Simulation summary

Crystal & Space group & Case & Functional & Remark & Result \\
\hline
As$_{2}$Ba$_{4}$O$_{6}$Zn$_{5}$ & I4/mmm & - & DFT (r2SCAN) & - & volume 18 Å³/atom \\
CaNb2WSe6 & P-62m & gap: own, wavelength: 589, thickness: 500 & r2SCAN with independent particles and r2SCAN's gap, where absorption reaches 1 per μm & by direct transitions alone, 0.18 eV above the indirect gap & photon energy at which absorption reaches 1 per μm 1.28 eV \\